Simulation summary

YInS3 in No. 36 (using the ScInS3 cell parameters) was studied in rVV10, where its softest optical mode frequency at q = 0 (negative if unstable) equals 34.63 cm^-1.
ordered ZnS0.5Te0.5 in No. 156 was studied in MACE-MPA-0 (machine-learned potential), where its softest optical mode frequency at q = 0 (negative if unstable) equals 30.07 cm^-1.
copper tantalum sulfide (Cu3TaS4) in No. 215 was studied in PBEsol, where its softest optical mode frequency at q = 0 (negative if unstable) equals 43.20 cm^-1.
SrLaPSe in No. 160 (+0.8% (0001) biaxial strain) was studied in PBEsol, where its softest optical mode frequency at q = 0 (negative if unstable) equals 96.39 cm^-1.
V5Ru in No. 65 was studied in PET-OMAD-S (machine-learned potential), where its softest optical mode frequency at q = 0 (negative if unstable) equals 209.7 cm^-1.
Within PBEsol, CaHgZnS3 in No. 156 is found to have a softest optical mode frequency at q = 0 (negative if unstable) of 18.66 cm^-1.
zinc telluride (ZnTe) in No. 181 (-1.2% (11-20) biaxial strain) was studied in r²SCAN, where its softest optical mode frequency at q = 0 (negative if unstable) equals 51.50 cm^-1.
Within MACE-MPA-0 (machine-learned potential), L21 MnCo2Al is found to have a softest optical mode frequency at q = 0 (negative if unstable) of 219.3 cm^-1.
Within PBEsol, CaPd2PSb in No. 107 is found to have a softest optical mode frequency at q = 0 (negative if unstable) of 38.77 cm^-1, a phonon contribution to the basal-plane electrical resistivity at 300 K of 37.08 μΩ cm, a phonon-induced electrical resistivity in the c direction at 300 K of 18.16 μΩ cm, an electron-phonon coupling parameter of 0.529 and an electronic mean free path ℓ at 300 K of 5.793 nm.
Within HSEsol, ZrNbW2Ge2 in P4mm is found to have a softest optical mode frequency at q = 0 (negative if unstable) of 108.9 cm^-1.
SrNiAuZn in No. 160 was studied in MACE-MPA-0 (machine-learned potential), where its softest optical mode frequency at q = 0 (negative if unstable) equals 65.26 cm^-1.
Pd3Cu5 in No. 65 (+1.6% uniaxial strain parallel to [001]) was studied in SevenNet-0 (machine-learned potential), where its softest optical mode frequency at q = 0 (negative if unstable) equals 59.72 cm^-1.